First-principles data

crystal & method & remark & result \\
\hline
elementary step IrCl(CO)₂* → IrCl(CO)* + CO* on Si-terminated IrSi(011) (b < a < c setting) & rev-vdW-DF2 & this method missed its lab check & reaction barrier measured from the adsorbed reactant 0.61 eV \\
reaction Ta(N(CH3)2)* → Ta* + N(CH3)2* on N-terminated ε-TaN(10-11) & r2SCAN+rVV10//rev-vdW-DF2 & the same calculation in rev-vdW-DF2 missed its lab check & reaction barrier measured from the adsorbed reactant 1.11 eV \\
scission of AlH₂(CH₃)* into AlH(CH₃)* and H* on γ-TiAl(110) terminated by Al & RPBE//rev-vdW-DF2 & - & reaction barrier measured from the adsorbed reactant 0.01 eV; E_TS relative to the gas-phase reactant -1.49 eV \\
CHCHC* → CHC* + CH* on Hf/N-terminated HfN(100) & optB88-vdW//rev-vdW-DF2 & the same calculation in rev-vdW-DF2 missed its lab check; the program warned about an electronic state & reaction barrier measured from the adsorbed reactant 1.81 eV \\
CH₂C(C)CH(ads) → CHC(C)CH(ads) + H(ads) on the Mo(111) surface & RPBE//rev-vdW-DF2 & - & reaction barrier measured from the adsorbed reactant 0.85 eV \\
decomposition of adsorbed SiH₂OC(CH₃)(CHC(CH₃)(O)) to adsorbed SiHOC(CH₃)(CHC(CH₃)(O)) and an adsorbed hydrogen atom on the silicon-terminated (011) surface of RhSi in the MnP structure (indexed with b < a < c) & optB88-vdW//rev-vdW-DF2 & the same calculation in rev-vdW-DF2 missed its lab check & reaction barrier measured from the adsorbed reactant 0.26 eV \\
the reaction CH3CHCH* → CH2CHCH* + H* on Al/Co-terminated CoAl(110) & RPBE//rev-vdW-DF2 & may include the slab's own magnetism & reaction barrier measured from the adsorbed reactant 1.00 eV \\
surface reaction SiCl₂I_ads → SiCl₂_ads + I_ads on C54-type TiSi₂(131) terminated by both Si and Ti atoms (axis convention a < b < c) & optB88-vdW//rev-vdW-DF2 & the same calculation in rev-vdW-DF2 missed its lab check & reaction barrier measured from the adsorbed reactant 0.47 eV \\